Computed values

According to r2SCAN meta-GGA, MgBa3Si2 (Ibam) has a nearest neighbours (Mg–Si) of 2.88 Å and a nearest neighbours (Ba–Si) of 3.28 Å.
At the r2SCAN meta-GGA level, Ga5Zn4Mg (C2/m) shows a nearest neighbours (Zn–Ga) of 2.47 Å and a nearest neighbours (Mg–Zn) of 3.01 Å.
At the r2SCAN meta-GGA level, Y3MnCo3 (C2/m) shows a nearest neighbours (Co–Co) of 2.24 Å, a nearest neighbours (Mn–Co) of 2.48 Å and a nearest neighbours (Y–Co) of 2.88 Å.
According to r2SCAN meta-GGA, Al2Pd5La (I4/mmm) has a nearest neighbours (Pd–Al) of 2.56 Å and a nearest neighbours (La–Pd) of 2.96 Å.
At the r2SCAN meta-GGA level, Zn4AgPd5 (P4/mmm) shows a nearest neighbours (Pd–Zn) of 2.58 Å and a nearest neighbours (Pd–Ag) of 2.84 Å.
At the r²SCAN+rVV10 level, C13H13N3OS (P21) shows a nearest neighbours (C–C) of 1.37 Å and a nearest neighbours (C–S) of 1.68 Å.
At the r2SCAN meta-GGA level, Ba2AlGe3 (Pmm2) shows a nearest neighbours (Al–Ge) of 2.52 Å, a nearest neighbours (Ge–Ge) of 2.53 Å and a nearest neighbours (Ba–Ge) of 3.50 Å.
According to r2SCAN meta-GGA, FeMgSc3 (Pmma) has a nearest neighbours (Sc–Fe) of 2.71 Å and a nearest neighbours (Mg–Mg) of 3.14 Å.
At the r2SCAN meta-GGA level, OsLiRb3O4 (C2/c) shows a nearest neighbours (Os–O) of 1.89 Å, a nearest neighbours (Li–O) of 1.92 Å and a nearest neighbours (Rb–O) of 2.80 Å.
According to r2SCAN meta-GGA, Cu2Na2F7 (Imma) has a nearest neighbours (Cu–F) of 1.90 Å and a nearest neighbours (Na–F) of 2.20 Å.
At the r2SCAN meta-GGA level, Sr2Cu2Sn3 (Cmcm) shows a nearest neighbours (Cu–Cu) of 2.54 Å, a nearest neighbours (Cu–Sn) of 2.66 Å, a nearest neighbours (Sr–Cu) of 3.23 Å and a nearest neighbours (Sr–Sn) of 3.28 Å.
According to r²SCAN+rVV10, NpAgKTe3 (Cmcm) has a nearest neighbours (Ag–Te) of 2.76 Å, a nearest neighbours (Np–Te) of 3.08 Å and a nearest neighbours (K–Te) of 3.53 Å.
At the r2SCAN meta-GGA level, GdNi2Ga3 (P6/mmm) shows a nearest neighbours (Ni–Ga) of 2.49 Å and a nearest neighbours (Gd–Ni) of 3.01 Å.
At the r2SCAN meta-GGA level, Nb2Te2Se (C2/m) shows a nearest neighbours (Nb–Se) of 2.66 Å and a nearest neighbours (Nb–Te) of 2.72 Å.
According to r2SCAN meta-GGA, Ga2CuHf (Cmcm) has a nearest neighbours (Cu–Ga) of 2.51 Å and a nearest neighbours (Hf–Ga) of 2.81 Å.
According to r²SCAN+rVV10, UFrTe2 (P63/mmc) has a nearest neighbours (U–Te) of 3.20 Å and a nearest neighbours (Fr–Te) of 3.86 Å.